First-principles data

Compound  Symmetry  Case  Functional  Remark  Result  measured
BaCa2P2  P-3m1, No. 164  -  r²SCAN  -  volume per atom 31 Å³/atom  -
TiTeHBr  R3m  -  RPA@r2SCAN  -  E_form -0.8 eV/atom  -
AlB2-type yttrium diboride  -  -  r²SCAN  without LO-TO splitting  maximum zone-center phonon frequency (no LO-TO splitting) 610 cm^-1  -
In2AlAs3  C2221  -  GGA-PBEsol  -  effective mass of electrons 0.03 m0  -
SiSSe  Cmmm, No. 65  under 8 GPa pressure  rev-vdW-DF2  -  a 7.174 Å; b-axis length 9.612 Å; lattice constant c 3.416 Å; density 3.923 g/cm3; mean nearest-neighbor separation 2.174 Å; smallest first-neighbour distance of silicon 2.126 Å  SiSSe (phase not stated) at ambient pressure: density 2.63 g/cm³ (orthorhombic, shock-synthesised)
Pb3Cd2S2Se3  R3m, No. 160  -  LC-ωPBE  -  calculated electronic band gap 5.1 eV  -
layered LiMoO2  R-3m  -  GGA-PBEsol  -  DOS near EF (about ±0.4 eV) 0.241 states/eV per atom  -
MgTl2Te4  R-3m, No. 166  -  LDA  -  volume per atom 34 Å³/atom  -
Fe2Pd4CuPt  Cmmm, No. 65  -  HSE  without LO-TO splitting  maximum zone-center phonon frequency (no LO-TO splitting) 237 cm^-1  -
aluminum nitride (AlN)  P4_2/mnm, No. 136  -1.5% [110] uniaxial strain  r²SCAN  -  mean transverse strain ε_trans 0.296 %  -
In2GaAlP4  P3m1, No. 156  under 4 GPa pressure  GGA-PBEsol  -  volume per atom 22 Å³/atom  -
MgSc2SnN4  I-42m  -  HSE  -  effective mass of electrons 0.34 m0  -
Nb3Ge5As  C2, No. 5  -  r2SCAN+SOC  -  DOS near EF (about ±0.2 eV) 0.319 states/eV per atom  -
Sn6Se2TeS3  C2  -  GGA-PBEsol  doubtful: the cell and its end members may not have kept one structure  energy of mixing ΔE_mix (reference states: Sn3SeTe2 and Sn3SeS2, both in space group Immm) 12 meV per atom  -
Al2In2P3Sb  Pmm2, No. 25  -  PET-OMat-S (machine-learned potential)  -  volume per atom 26 Å³/atom  -
Sr4Pt  P2/m  -  MS-B86bl  -  volume per atom 48 Å³/atom  -